formula; case; functional; remark; result
amorphous InGaZnO4 of low density (5.24 g/cm³); "Zn atom (with a share of the trapped electrons; neighbours O at 1.92 and 1.95 Å; nearest metal In at 2.53 Å; 2.09 Å from the defect) at an O vacancy (charge 0; the missing O was bonded to 2 In and 1 Zn; nearest metals In at 1.8 Å, Zn at 2.1 Å, In at 2.5 Å, Ga at 3.1 Å and Ga at 3.6 Å)"; HSE06 on r²SCAN geometries; "such values missed their lab check; a learned potential made the glass"; "⁶⁷Zn NQCC (C_Q) 48.3 MHz; electric-field-gradient (EFG) asymmetry η 0.26"
non-crystalline In–Ga–Zn oxide with [In]:[Ga]:[Zn] = 1:1:4; "Zn atom (bonded to 3 O; to 4 O without the defect; 3.81 Å from the defect) at an O vacancy holding one H (charge +1; as H on metal; the missing O was bonded to 1 In and 2 Zn; nearest metals Zn at 1.8 Å, In at 2.0 Å, Zn at 3.0 Å, Zn at 3.1 Å and Ga at 3.1 Å)"; HSE06 on r²SCAN geometries; "such values missed their lab check; a learned potential made the glass"; ⁶⁷Zn NQCC (C_Q) 54.5 MHz
amorphous In-Zn oxide (In:Zn = 1:1); Zn atom (bonded to 4 O at 1.96 to 2.03 Å), defect-free, quenched sample 1; LAK on r²SCAN geometries; "such values missed their lab check; a learned potential made the glass"; ⁶⁷Zn NQCC (C_Q) 9.6 MHz